CaAl2O(BO3)2 [R32]
functional: r²SCAN
density: 2.41 g/cm³
energy above competing phases: 26 meV/atom
cohesive energy: 6.51 eV/atom

LiMgRhCl6 [P2/c]
functional: r²SCAN
density: 2.88 g/cm³
energy above competing phases: 19 meV/atom
cohesive energy: 3.40 eV/atom

ordered Zr0.5Ti0.5NCl [Pmm2]
functional: DD-r2SCANH with spin-orbit coupling
calculated band gap: 2.4 eV

sodium copper iron oxide (NaCuFe2O4) [P2_1]
functional: r²SCAN
magnetic moment: 0.0 μB per atom

rubidium oxide (RbO3) [Amm2]
functional: r²SCAN
formation energy: -0.7 eV per atom

Ti-Nb-Fe-Al compound TiNbFe3Al [P6_3mc]
functional: r²SCAN
largest atomic moment: 2.15 μB
magnetisation: 0.59 T
size of the spin polarisation at Fermi level: 47 %

LaCuOS [P4/nmm]
functional: r2SCANh
calculated band gap: 2.7 eV
experiment: band gap = 3.1 eV (ZrCuSiAs type)

AgZnPS4 [I-4]
functional: r²SCAN
magnetic moment: 0.0 μB per atom

La2Cr2O5N [P1]
functional: r2SCAN+rVV10
volume: 12 Å³ per atom

MgRu4Sn3 [Im-3m]
functional: r²SCAN
magnetic moment: 0.0 μB per atom

ZnTi(BO3)2 [R-3]
functional: r²SCAN
mass that the first step takes up as Si: 6.1 %

AgTaSe2 [P63/mmc]
functional: HSEsol
magnetic moment: 0.0 μB per atom